Computed values

formula	space group	case	functional	volume [Å³/atom]
MoPt2Se6	C2/m	-	rev-vdW-DF2	21.1
Mo4GaGeC2	P-6m2	uniaxial strain ε = -3% along [0001]	r2SCAN	13.2